DFT results

Formula  Space group  Case  Theory  Result
TaWMo2Se8  No. 44  point defect In_Mo, substitution level 1/4  r2SCAN+D3(BJ)  a-axis lattice constant 3.411 Å; unit-cell edge length b 25.65 Å; lattice constant c 5.918 Å; average nearest-neighbor distance at the 6-coordinate dopant site 2.680 Å; per-atom volume change ΔV/V0 3.594 %
MgRh4In3  No. 139  neutral point defect Mg_In (site 1 of 2), periodic cell with 32 atoms  DFT (LDA)  electronic density of states near the Fermi level (within about 0.4 eV) 0.281 states/eV per atom